Computed values

CdK2P2Zn (Ibam, orthorhombic) | r2SCAN+rVV10 | O2 uptake by weight in the first reaction step 5.0 %
AlNa3P2 (Ibam, orthorhombic) | r2SCANh | calculated band gap 2.36 eV
Hf2NSn MAX phase (P63/mmc, hexagonal) | r2SCAN | heat of formation -1.09 eV/atom
PbReO3 (Imma) | r2SCAN | maximum local magnetic moment 1.23 μB | saturation magnetization 0.00 T | E(lowest non-FM order) − E(FM) -406 meV per magnetic atom